[rev-vdW-DF2] α-cristobalite SiO2(101) with 4.9 single silanols per nm², band of the antisymmetric deformation of CH3 bonded to Si (6 modes per cell) at the reacting site before the step O-SiMe3* + MgCp2 → O-Mg(C5H5)* + Si(C5H5)Me3 (earlier: SiMe3(NMe2) binds at O-H and loses NMe2 as HNMe2), 1.6 nm² cell (remark: not checked against measurements): infrared band strength per cell for out-of-plane polarisation = 8.7 km/mol